Calculated properties

- gaseous Zr(NMe2)3(OH): PBE0-D3(BJ) Zr-N bond length (central atom to ligand) 2.040 Å, Zr-O bond length (central atom to ligand) 1.956 Å, intrinsic atomic orbital partial charge on the central zirconium 1.45 e, Bader charge of the central Zr atom 2.46 e
- gas-phase reaction Zr(N(CH3)2)4 + cyclo[OSiH2OSiH2] → Zr(OSiH2OSiH2N(CH3)2)(N(CH3)2)3, second reactant: a molecular model of a siloxane ring of two Si; surface modeled: silica: ωB97X-D3(BJ) (remark: the new group bends back onto the metal, which a surface may not allow) zirconium–nitrogen distance across the broken bond in the product 2.62 Å, MBO of the broken Zr–N bond in the product 0.17, product Zr-O bond length (bond formed by the reaction) 2.02 Å, product Mayer bond order for the newly created Zr–O bond 0.75, product Si-N bond length (bond formed by the reaction) 1.76 Å, product Mayer bond order for the newly created Si–N bond 0.93